DFT results

PBEsol+D3(BJ)-ATM run on ordered ZrSe0.75S1.25 [Cm, #8] finished: formation energy = -1.6 eV per atom
GGA-PBEsol run on GePb3C3Sn [Pm, #6] finished: shortest distance from Pb to its first shell of neighbours = 2.259 Å, longest distance from Pb to its first shell of neighbours = 2.581 Å